Simulation summary

a mean-field microkinetic model on RPBE//rev-vdW-DF2 (worse than guessing on published processes) gives TiSi2 growth on silicon-terminated C49-TiSi2(021) (indexed with a < c < b) by thermal ALD with sequential TiBr4 and SiH3CH3 pulses (doses: 10 Pa for 2 s then 100 Pa for 10 s, with 5 s purges) (remark: this model missed its lab check; saturation is unsure, as dense layers rebuild the surface; no growth of TiSi2; that may be false, as this functional puts deposition too far uphill) a net Si growth per cycle (100 °C) of 0.00 atoms/nm², a net Ti growth per cycle (100 °C) of 0.00 atoms/nm², a net Si growth per cycle (200 °C) of 0.00 atoms/nm², a net Ti growth per cycle (200 °C) of 0.00 atoms/nm², a net Si growth per cycle (300 °C) of 0.0052 atoms/nm² and a net Ti growth per cycle (300 °C) of 0.00 atoms/nm². a mean-field microkinetic model on optB88-vdW//rev-vdW-DF2 (worse than guessing on published processes) gives thermal ALD of ZrSi2 on Si-terminated ZrSi2(021) (axes c < a < b) from Zr(N(CH3)2)4, then SiCl4, then H2 (doses: 10 Pa for 2 s then 100 Pa for 10 s then 100 Pa for 10 s, with 5 s purges) (remark: this model missed its lab check; growth from the precursor alone may be false; the model has no sink for the precursor's carbon, so any that stays limits growth; self-limited growth, off the film's composition, with solid ZrN favoured) a net Si growth per cycle (200 °C) of 0.35 atoms/nm² and a net Zr growth per cycle (200 °C) of 0.35 atoms/nm².